With HSE06 on r²SCAN+rVV10 geometries, we obtain for a (111) rs-MgO/rs-CaO SL (period of 1 + 1 cation planes, relaxed to zero stress) (remark: not checked against measurements) an energy relative to 0.5 rock-salt MgO + 0.5 rock-salt CaO of 191.8 meV per formula unit.